Simulation summary

Crystal & Symmetry & System & Method & Remark & Result & experiment \\
\hline
anti-CdI2-type ditantalum carbide & - & neutral tantalum-site vacancy, C-rich environment, 27 atoms per supercell & optB88-vdW & doubtful: it includes the strain energy of another functional's geometry & E$_{f}$ 3.81 eV & - \\
Mo5WRe2 & P-4m2 & - & RPBE & - & DOS within ~0.4 eV of E$_{F}$ 0.809 states/eV per atom; formation energy referenced to the Pm$\bar{3}$n phases of W$_{3}$Re and Mo$_{3}$Re -3.330 meV atom⁻¹ & - \\
NiCu$_{2}$Al$_{3}$(10$\bar{1}$0) slab & P$\bar{3}$m1 & t$_{film}$ = 7.1 Å & GGA-PBE & doubtful: it includes the strain energy of another functional's geometry & specific surface energy 1.31 J/m^2 & - \\
GaVC₂ & P6₃mc & - & PET-MAD-S 1.6 (machine-learned potential) & - & formation enthalpy 0.25 eV per atom & - \\
Heusler TiCo$_{2}$Sn(110) slab & Fm$\bar{3}$m & t$_{film}$ = 8.5 Å & GGA-PBE & - & DOS within ~0.2 eV of E$_{F}$ 0.764 states/eV per atom; spin polarization near the Fermi level 6.59 %; maximum spin magnetic moment on a single atom 0.690 Bohr magnetons & - \\
3C-carborundum(110) slab & - & slab thickness 9.2 Å, H-passivated & r2SCAN meta-GGA & - & ionisation energy 5.31 eV & - \\
Li$_{2}$TaNbO$_{6}$ & C2 & - & MACE-MPA-0 (machine-learned potential) & doubtful: the cell and its end members may not have kept one structure & formation energy referenced to the C2/m phases of LiNbO$_{3}$ and LiTaO$_{3}$ -1.624 meV atom⁻¹ & - \\
FeB-type lanthanum monosilicide & - & arsenic replacing silicon, sublattice concentration 1/16 & PBE+D4 & doubtful: it includes the strain energy of another functional's geometry & substitutional energy -0.71 eV & - \\
ZnIn2Se4 & I-4 & under -1% of biaxial strain in the (001) plane & GGA-PBEsol & - & cell length a 5.619 Å; c 11.62 Å & unstrained ZnIn2Se4 (defect chalcopyrite, I-4): a = 5.711, c = 11.42 Å (298 K) \\
2H-WTe2 & P63/mmc & sheet, 1 layer & DFT-LDA & - & electron affinity (EA) 3.71 eV & - \\
alpha-MgH2 & P42/mnm & (001) surface, 12.0 Å film & GGA-PBE & - & slab thickness d between the centres of the outermost atoms 10.77 Å; smallest interatomic separation 1.834 Å & - \\
ZnInAlS$_{4}$(11$\bar{2}$0) slab & R3m & t$_{film}$ = 7.9 Å & GGA-PBE & - & theoretical band gap 1.47 eV & - \\